First-principles data

## tetragonal LaFe$_{2}$Zn$_{2}$C in P4/mmm, No. 123, on the lattice of LaRu2Zn2C
HSE12 results
density of states within about 0.2 eV of the Fermi level: 0.317 states/eV per atom
spin polarisation near the Fermi level: 16.47 %
largest spin moment on one atom: 3.014 μB

## tetragonal MgVRh$_{4}$Ga$_{2}$ in P4/mmm, No. 123
LDA results
volume: 13.3 Å³/atom

## FeNiB2 in Amm2
PBEsol results
density of states within about 0.2 eV of the Fermi level: 0.449 states/eV per atom
mean Fermi velocity: 3.069 10⁵ m/s
spin polarisation near the Fermi level: 5.89 %
largest spin moment on one atom: 0.982 μB

## monoclinic Nb$_{2}$Ni$_{2}$Zn$_{3}$ in C2/m, No. 12, +2% uniaxial strain along [010]
r2SCAN results
lattice constant a: 8.650 Å
lattice constant b: 4.006 Å
lattice constant c: 6.119 Å
density: 8.417 g/cm³
mean distance to the nearest neighbour: 2.436 Å
shortest distance from Ni to its first shell of neighbours: 2.398 Å

## Ga3AlSe3S in P3m1, -1.5% biaxial strain in the (0001) plane
PET-MAD-S 1.6+D3(BJ) (machine-learned potential) results
energy relative to the unstrained cell: 4.022 meV/atom
mean in-plane stress, positive in tension: -2.072 GPa

## MoPt2-type VNi$_{2}$, +3% shear strain between [010] and [100]
WC results
density of states within about 0.2 eV of the Fermi level: 0.853 states/eV per atom
mean Fermi velocity: 3.485 10⁵ m/s
energy relative to the unstrained cell: 4.662 meV/atom
shear stress: 4.441 GPa

## monoclinic C$_{2}$CuN$_{2}$Se$_{2}$ in P2$_{1}$/c, No. 14, on the lattice of C2HgN2Se2
r2SCAN+D3(BJ) results
mean distance to the nearest neighbour: 1.520 Å
mean distance from the Cu site to its 4 nearest neighbours: 2.541 Å

## orthorhombic Pt$_{5}$NiGe$_{3}$ in Amm2, No. 38, at 12 GPa
PBEsol results
volume: 13.9 Å³/atom